Calculated properties

Compound & Symmetry & Theory & Enthalpy of mixing ΔH_mix from the C2/m end members FeBi2F8 and FeSb2F8 [meV per atom] \\
\hline
monoclinic FeBiSbF8 & No. 8 & PET-OMat-S (machine-learned potential) & 9.239 \\